With scalar-relativistic ωB97M-V, we obtain for an isolated Fe⁰–Ge⁰ atom pair (lowest state found, E(AB) − E(A) − E(B)) (remark: not checked against measurements) an interaction energy at a separation of 2 Å of -1.071 eV.
With scalar-relativistic r2SCAN, we obtain for an isolated Sr⁰–Ir⁰ atom pair (lowest state found, E(AB) − E(A) − E(B)) (remark: not checked against measurements; lacks spin-orbit coupling, which matters here) an interaction energy at a separation of 1.1 Å of 141.2 eV, an interaction energy at a separation of 1.2 Å of 86.97 eV, an interaction energy at a separation of 1.3 Å of 53.09 eV, an interaction energy at a separation of 1.4 Å of 31.64 eV, an interaction energy at a separation of 1.5 Å of 18.04 eV and an interaction energy at a separation of 1.6 Å of 9.504 eV.
Calculations on an isolated In⁰–Hf⁰ atom pair (lowest state found, E(AB) − E(A) − E(B)) with scalar-relativistic Hartree-Fock (remark: not checked against measurements; lacks spin-orbit coupling, which matters here) yield an interaction energy at a separation of 1.8 Å of 12.68 eV, an interaction energy at a separation of 2 Å of 5.966 eV, an interaction energy at a separation of 2.2 Å of 2.514 eV, an interaction energy at a separation of 2.4 Å of 0.797 eV and an interaction energy at a separation of 2.6 Å of -0.090 eV.
With scalar-relativistic r2SCAN, we obtain for an isolated Na⁰–Bi⁰ atom pair (lowest state found, E(AB) − E(A) − E(B)) (remark: not checked against measurements; lacks spin-orbit coupling, which matters here) an interaction energy at a separation of 0.9 Å of 191.5 eV, an interaction energy at a separation of 1 Å of 122.6 eV, an interaction energy at a separation of 1.1 Å of 79.28 eV, an interaction energy at a separation of 1.2 Å of 52.17 eV, an interaction energy at a separation of 1.3 Å of 35.05 eV and an interaction energy at a separation of 1.4 Å of 24.03 eV.
Calculations on an isolated Nb⁰–Sb⁰ atom pair (lowest state found, E(AB) − E(A) − E(B)) with scalar-relativistic CCSD(T) (remark: not checked against measurements) yield an interaction energy at a separation of 0.9 Å of 376.3 eV, an interaction energy at a separation of 1 Å of 244.6 eV, an interaction energy at a separation of 1.1 Å of 163.3 eV, an interaction energy at a separation of 1.2 Å of 110.3 eV, an interaction energy at a separation of 1.3 Å of 74.55 eV and an interaction energy at a separation of 1.5 Å of 33.15 eV.
With scalar-relativistic MP2, we obtain for an isolated Sr⁰–Re⁰ atom pair (lowest state found, E(AB) − E(A) − E(B)) (remark: not checked against measurements; lacks spin-orbit coupling, which matters here; far from CCSD(T), as second order isn't enough) an interaction energy at a separation of 1.6 Å of 13.86 eV.
With scalar-relativistic PBE0, we obtain for an isolated Ti⁰–Sr⁰ atom pair (lowest state found, E(AB) − E(A) − E(B)) (remark: not checked against measurements) an interaction energy at a separation of 0.6 Å of 836.1 eV, an interaction energy at a separation of 0.7 Å of 511.6 eV, an interaction energy at a separation of 0.8 Å of 319.0 eV, an interaction energy at a separation of 0.9 Å of 200.2 eV, an interaction energy at a separation of 1 Å of 129.5 eV and an interaction energy at a separation of 1.1 Å of 84.90 eV.
With scalar-relativistic MP2, we obtain for an isolated Ca⁰–Sn⁰ atom pair (lowest state found, E(AB) − E(A) − E(B)) (remark: not checked against measurements) an interaction energy at a separation of 1.3 Å of 52.45 eV, an interaction energy at a separation of 1.4 Å of 36.05 eV, an interaction energy at a separation of 1.5 Å of 24.89 eV, an interaction energy at a separation of 1.6 Å of 17.32 eV, an interaction energy at a separation of 1.8 Å of 8.633 eV and an interaction energy at a separation of 2 Å of 4.501 eV.